When Na2O3Ti in C2/c, no. 15 is calculated with HSE06, the calculated least direct gap is 5.33 eV and the density is 2.94 g/cm³. As measured, Na2O3Ti (phase not stated) has a density of 3.19 g/cm³.
When LiAuF2 in P42/mcm is calculated with HSE06, the calculated least direct gap is 2.31 eV.
When BrIr3Se5 in Cm, no. 8 is calculated with HSE06, the calculated least direct gap is 1.34 eV.
We ran HSE06 on InNa3O5Th in Cm, no. 8 and found that its calculated least direct gap is 4.02 eV.